1. bare Mo(110), ordered monolayer of the carboxylic acid C13H26O2 (R-COOH → RCOO* + ½ H2, R = dodecyl), 4.09 molecules per nm², 2 per cell: rev-vdW-DF2 (remark: this kind of calculation missed its lab check; such changes were mostly too negative; a carboxylate has bent over, and binds through its carbon too) change in work function on coating -0.82 eV
2. bare Cu(100) substrate, ordered monolayer of the phosphonic acid C18H39O3P (R-PO(OH)2 → RPO3H* + ½ H2, R = octadecyl), molecular coverage 3.94 nm⁻², 1 per periodic cell: r²SCAN+rVV10 on rev-vdW-DF2 geometries (remark: this kind of calculation missed its lab check; such changes were mostly too negative) change in work function on coating -1.47 eV
3. hydroxylated α-Al2O3(0001) (15.3 bridging OH/nm²), ordered monolayer of the aminosilane C15H35NSi (O-H* + R-SiMe2(NMe2) → O-SiMe2R* + HNMe2, R = undecyl), molecular coverage 3.41 nm⁻², 2 per periodic cell: optB88-vdW on rev-vdW-DF2 geometries (remark: this kind of calculation missed its lab check; such changes were mostly too negative) change in work function on coating (the step in the vacuum level, with no band bending) 0.46 eV
4. bare (-111) surface of the monoclinic polymorph of HfO2, ordered monolayer of the alcohol C8H18O (R-OH → RO* + H*, R = octyl, H* on a surface anion), molecular coverage 2.29 nm⁻², 1 per periodic cell: optB88-vdW on rev-vdW-DF2 geometries (remark: this kind of calculation missed its lab check; such changes were mostly too negative) change in work function on coating (the step in the vacuum level, with no band bending) -0.82 eV
5. TiO2(101) (anatase, clean surface), ordered monolayer of the sulfonic acid C18H38O3S (R-SO3H → RSO3* + H*, R = octadecyl, H* on a surface anion), molecular coverage 2.58 nm⁻², 1 per periodic cell: r²SCAN+rVV10 on rev-vdW-DF2 geometries (remark: this kind of calculation missed its lab check; such changes were mostly too negative) change in work function on coating (the step in the vacuum level, with no band bending) -0.10 eV
6. H-passivated Si(111) surface with one H per top-layer Si, ordered monolayer of the alkene C8H8 (Si-H* + R-CH=CH2 → Si-CH2CH2R*, R = phenyl), molecular coverage 3.91 nm⁻², 2 per periodic cell: BEEF-vdW on rev-vdW-DF2 geometries (remark: this kind of calculation missed its lab check; such changes were mostly too negative) change in work function on coating (the step in the vacuum level, with no band bending) -0.51 eV
7. bare (-111) surface of the monoclinic polymorph of ZrO2, ordered monolayer of the phosphonic acid C11H25O3P (R-PO(OH)2 → RPO3H* + H*, R = undecyl, H* on a surface anion), molecular coverage 4.51 nm⁻², 2 per periodic cell: BEEF-vdW on rev-vdW-DF2 geometries (remark: this kind of calculation missed its lab check; such changes were mostly too negative; a proton has passed between the heads, so the equation gives their average form) change in work function on coating (the step in the vacuum level, with no band bending) -0.72 eV
8. bare Ru(0001) substrate, ordered monolayer of the alcohol C12H26O (R-OH → RO* + ½ H2, R = dodecyl), molecular coverage 4.54 nm⁻², 2 per periodic cell: r²SCAN+rVV10 on rev-vdW-DF2 geometries (remark: this kind of calculation missed its lab check; such changes were mostly too negative) change in work function on coating -2.02 eV
9. bare TiN(100), ordered monolayer of the phosphonic acid C4H11O3P (R-PO(OH)2 → RPO3* + H2, R = butyl), 4.48 molecules per nm², 2 per cell: BEEF-vdW on rev-vdW-DF2 geometries (remark: this kind of calculation missed its lab check; such changes were mostly too negative) change in work function on coating 1.96 eV
10. bare W(110), ordered monolayer of the amine C8H19N (R-NH2 → RNH2*, R = octyl), 4.72 molecules per nm², 1 per cell: rev-vdW-DF2 (remark: this kind of calculation missed its lab check; such changes were mostly too negative) change in work function on coating -2.90 eV
11. uncoated Cu2O(111) substrate, ordered monolayer of the alcohol C4H10O (R-OH → RO* + H*, R = butyl, H* on a surface anion), molecular coverage 3.23 nm⁻², 1 per periodic cell: rev-vdW-DF2 (remark: this kind of calculation missed its lab check; such changes were mostly too negative; a non-stoichiometric surface may be more stable; protons moved, so the layer isn't quite the equation's product; includes a rearrangement of the surface) change in work function on coating (the step in the vacuum level, with no band bending) -1.88 eV
12. β-Si3N4(0001) with 6.0 OH and 6.0 NH per nm², ordered monolayer of the aminosilane C12H29NSi (O-H* + R-SiMe2(NMe2) → O-SiMe2R* + HNMe2, R = octyl), 2 molecules per nm², 1 per cell: rev-vdW-DF2 (remark: this kind of calculation missed its lab check; such changes were mostly too negative) change in work function on coating (the step in the vacuum level, with no band bending) -1.09 eV